We ran HSE06-D3(BJ)//r²SCAN+rVV10 on the reaction Al* + F* + iPrOH(g) → Al(OiPr)* + HF(g) at a top Al atom (originally bonded to 5 F) on 5-fold site of α-AlF3(01-12) (periodic surface cell, 1.92 nm² in area) (remark: not checked against measurements) and found that its ligand-uptake reaction energy is -0.05 eV.
We ran ωB97M-V//r²SCAN+rVV10 on the reaction Hf* + F* + HNMe2(g) → Hf(NMe2)* + HF(g) at a top Hf atom (originally bonded to 6 F; already out on the surface, 6.3 Å from its lattice site) on fluorinated m-HfO2(-111) with 18.3 F/nm² (surface: rebuilt, cell area: 1.31 nm²) (remark: not checked against measurements; includes a rearrangement of the surface; the surface has many rebuilt forms, and lower ones may exist; the surface is metastable, as it has a lower form) and found that its ligand-uptake reaction energy is 0.73 eV.
We ran r²SCAN+rVV10 on the reaction Zr* + F* + Hacnac(g) → Zr(acnac)* + HF(g) (acnac = 4-iminopent-2-en-2-olate) at a top Zr atom (originally bonded to 6 F) on β-ZrF4(100) (1.54 nm² cell) (remark: not checked against measurements) and found that its ligand-uptake reaction energy is -1.01 eV.
We ran RPBE//r²SCAN+rVV10 on the reaction GaCl3(CO)* + CO(g) → GaCl3(CO)2* at a top Ga atom (originally bonded to 3 O) on adsorbate-free β-Ga2O3(010) (periodic surface cell, 1.37 nm² in area) (remark: not checked against measurements; a state may be metastable; the surface is metastable, as it has a lower form) and found that its ligand-uptake reaction energy is 0.41 eV.
When the reaction Mn* + NMe3(g) → Mn(NMe3)* at a top Mn atom (originally bonded to 5 Cl) on MnCl2(10-14) (periodic surface cell, 1.58 nm² in area) is calculated with r²SCAN+rVV10 (remark: not checked against measurements), the ligand-uptake reaction energy is -1.15 eV.
When the reaction Sr(OCH3)* + F* + Si(CH3)3(OCH3)(g) → Sr(OCH3)2* + SiF(CH3)3(g) at a top Sr atom (originally bonded to 7 F) on SrF2(111) (periodic surface cell, 1.29 nm² in area) is calculated with r²SCAN+rVV10 (remark: not checked against measurements), the ligand-uptake reaction energy is 0.33 eV.
We ran RPBE//r²SCAN+rVV10 on the reaction InI2* + F* + SiI4(g) → InI3* + SiFI3(g) at a top In atom (originally bonded to 3 O and 3 F) on F-covered bixbyite In2O3(111) with 3.4 F atoms per nm² (periodic surface cell, 1.78 nm² in area) (remark: not checked against measurements; a state may be metastable) and found that its ligand-uptake reaction energy is -0.51 eV.
When the reaction La(Me2amd)2* + Cl* + H(Me2amd)(g) → La(Me2amd)3* + HCl(g) (Me2amd = N,N'-dimethylacetamidinate) at a top La atom (originally bonded to 8 Cl) on LaCl3(10-10) (1.96 nm² cell) is calculated with rev-vdW-DF2//r²SCAN+rVV10 (remark: not checked against measurements; a state may be metastable), the ligand-uptake reaction energy is 1.33 eV.
We ran RPBE//r²SCAN+rVV10 on the reaction Al* + F* + NH3(g) → Al(NH2)* + HF(g) at a top Al atom (originally bonded to 3 O and 3 F) on fluorinated alpha-Al2O3(0001), 15.3 F/nm² (periodic surface cell, 1.37 nm² in area) (remark: not checked against measurements) and found that its ligand-uptake reaction energy is 0.92 eV.
We ran ωB97M-V//r²SCAN+rVV10 on the reaction La* + F* + NH3(g) → La(NH2)* + HF(g) at a top La atom (originally bonded to 9 F) on LaF3(0001) (1.33 nm² cell) (remark: not checked against measurements) and found that its ligand-uptake reaction energy is 1.51 eV.
When the reaction Sn(C2H5)* + F* + Zn(C2H5)2(g) → Sn(C2H5)2* + ZnF(C2H5)(g) at a top Sn atom (originally bonded to 6 F) on SnF4(001) (1.65 nm² cell) is calculated with RPBE//r²SCAN+rVV10 (remark: not checked against measurements; a state may be metastable), the ligand-uptake reaction energy is 1.04 eV.
We ran rev-vdW-DF2//r²SCAN+rVV10 on the reaction Ca* + F* + Si(CH3)3(OCH3)(g) → Ca(OCH3)* + SiF(CH3)3(g) at a top Ca atom (originally bonded to 7 F) on CaF2(111) (periodic surface cell, 1.52 nm² in area) (remark: not checked against measurements) and found that its ligand-uptake reaction energy is 0.25 eV.